Calculated properties

Compound  System  Method  Remark  Shortest O–Hf bond [Å]  Maximum O–Hf bond length [Å]
amorphous HfO2 with 6.7 OH groups/nm²  surface O atom (bonded to 3 Hf; 3.9 Å below the adsorbate-free surface's top heavy atom) beside intact adsorbed ZrCp(NMe2)3, at a coverage of 0.84/nm²  r²SCAN+rVV10  one small patch, and a learned potential made the glass; a bond of the surface opens  1.99  2.18